Simulation summary

Within r2SCAN meta-GGA, Zr4CoSn in P4/mcc is found to have a Co-projected spin moment magnitude from a calculation with spin-orbit coupling of 0.19 Bohr magnetons.

Within r2SCAN meta-GGA, tetragonal intermetallic Sc2CuAg in P4/mmm, No. 123 is found to have a principal component of the electric field gradient at the scandium site of 0.19 ×10²¹ V/m², an asymmetry parameter of the electric field gradient at Sc of 0.87, an absolute value of the nuclear quadrupole coupling constant of scandium of 1.01 MHz, a highest nuclear quadrupole resonance frequency of scandium of 0.199 MHz, a principal component of the electric field gradient at the copper site of -0.29 ×10²¹ V/m² and an asymmetry parameter of the electric field gradient at Cu of 0.00.

Within r²SCAN+rVV10, trigonal potassium lithium iridium bromide (KLiIrBr6) in P-31c, No. 163 is found to have a nearest-neighbour Ir–Br distance of 2.48 Å, a nearest-neighbour Li–Br distance of 2.66 Å and a nearest-neighbour K–Br distance of 3.20 Å.

Within r2SCAN meta-GGA, CoIr2Pd in R-3m is found to have an unscreened Drude plasma energy of 6.09 eV, an unscreened plasma energy (minimum over polarisation directions) of 3.75 eV, a Q_LSP (−ε′/ε″) at 633 nm of 0.99, a percentage of solar radiation absorbed by an opaque slab of 22 %, a visible transmittance T_vis at a film thickness of 10 nm of 15 % and a hyperbolic window width of 0.00 eV.

Within r2SCAN meta-GGA, Sr3Al2SbO9 in P-3m1 is found to have a Sr 4d partial density of states at the Fermi level per eV per Sr atom of 0.027, an Al 3p partial density of states at the Fermi level per eV per Al atom of 0.004, a Sb 5s partial density of states at the Fermi level per eV per Sb atom of 0.00, a Sb 5p partial density of states at the Fermi level per eV per Sb atom of 0.004 and an O 2p partial density of states at the Fermi level per eV per O atom of 0.36.

Within r²SCAN+U+rVV10, orthorhombic CoMoTeO6 in P2_12_12, No. 18 is found to have a hole DOS effective mass of 4.2 m0, an effective density of states for holes at T = 300 K of 2.2e+20 cm⁻³ and a spacing between the uppermost valence band and the next one of like spin of 0.33 eV.

Within r2SCAN meta-GGA, tetragonal intermetallic La3Ag2In in P4/mmm, No. 123 is found to have a number of electrons in occupied 5s states per In atom of 1.2, an occupied In 5s band centre relative to EF of -5.35 eV, a number of electrons in occupied 5p states per In atom of 2.0 and an occupied In 5p band centre relative to EF of -1.46 eV.

B8O in C2/m was studied in r2SCAN meta-GGA, where its cell volume per atom equals 7.4 Å^3/atom.

triclinic ordered AuIn0.5Ga1.5 in P-1, No. 2 was studied in r2SCAN meta-GGA, where its nearest-neighbour Ga–Ga distance equals 2.44 Å, its nearest-neighbour Au–Ga distance equals 2.57 Å and its nearest-neighbour Au–In distance equals 2.83 Å.

Within r2SCAN meta-GGA, trigonal intermetallic SrMgPd2Zn2 in P-3m1, No. 164 is found to have a calculated bandgap energy of 0.00 eV.

Within r²SCAN shifted to the HSE06 gap, monoclinic AgAlP2O7 in P2_1/c, No. 14 is found to have a refractive index at 589 nm in a direction 38° from the a axis of 1.69, a refractive index nb at 589 nm of 1.70 and a n at 589 nm along the indicatrix axis 16° from the crystallographic c axis of 1.70.

Within r²SCAN shifted to the HSE06 gap, monoclinic cesium americium oxide (Cs4AmO4) in C2/m, No. 12 is found to have a na(589 nm) of 1.96, a refractive index nb at 589 nm of 2.07 and a refractive index at 589 nm normal to the ab plane of 2.13.

Within r²SCAN+rVV10, monoclinic copper indium titanium telluride (CuInTiTe3) in P2_1/m, No. 11 is found to have a number of electrons in occupied 3d states per Cu atom of 9.8, an occupied Cu 3d band centre relative to EF of -3.19 eV, a number of electrons in occupied 5s states per In atom of 1.8, an occupied In 5s band centre relative to EF of -4.13 eV, a number of electrons in occupied 5p states per In atom of 1.2 and a number of electrons in occupied 3d states per Ti atom of 2.8.

Within r²SCAN+U+rVV10, CsCrVI6 in P312 is found to have a number of electrons in occupied 5p states per Cs atom of 6.0, a mean energy of the filled cesium 5p states measured from the valence band edge of -8.35 eV, a number of electrons in occupied 3d states per Cr atom of 4.7, a mean energy of the filled chromium 3d states measured from the valence band edge of -2.83 eV, a number of electrons in occupied 3d states per V atom of 3.7 and a mean energy of the filled vanadium 3d states measured from the valence band edge of -0.80 eV.

Within r2SCAN meta-GGA, monoclinic ordered SrGa0.5Al0.5 in P2_1/m, No. 11 is found to have an imaginary part of the interband dielectric function at 3 eV of 6.8 and an imaginary part of the interband dielectric function at 5 eV of 5.4.

Within r2SCAN meta-GGA, orthorhombic intermetallic Y3RhIr2 in Cmmm, No. 65 is found to have a bulk elastic modulus of 130 GPa.